With rev-vdW-DF2//r2SCAN+rVV10, we obtain for adsorption system of GaF3 on hydroxylated Al2O3(0001) (α phase), 15.3 bridging OH nm^-2 (intact molecule, surface coverage 0.73 nm^-2) (remark: not checked against measurements) an E_ad (negative values indicate attraction to the surface) of -2.34 eV.

Calculations on CO2 adsorbed on CO-precovered Ru(0001) with 5.9 CO per nm² (surface cell area 1.02 nm²) with optB88-vdW//rev-vdW-DF2 (remark: the same calculation in rev-vdW-DF2 missed its lab check on clean surfaces) yield an adsorption energy, with more negative values meaning stronger binding of -0.33 eV and a coverage-induced change in adsorption energy from the clean surface (positive if weaker) of 0.13 eV.

With RPBE//rev-vdW-DF2, we obtain for adsorbed SiH3I on the Si-terminated (011) surface of MnP-type RhSi (axis convention b < a < c) (remark: the same calculation in rev-vdW-DF2 missed its lab check; a pose with a barely broken bond is lower; some starts fell apart, so it may be short-lived) an adsorption energy, with more negative values meaning stronger binding of -0.06 eV and a formation energy w.r.t. SiH4(g) + HI(g) + H2(g) of -0.67 eV.

With RPBE-D3//r2SCAN+rVV10, we obtain for AlHMe2 adsorbed on bare anatase TiO2(101) (intact molecule, surface coverage 0.86 nm^-2) (remark: not checked against measurements; counts from the monomer, though the vapour can be largely dimers) an E_ad (negative values indicate attraction to the surface) of -1.69 eV.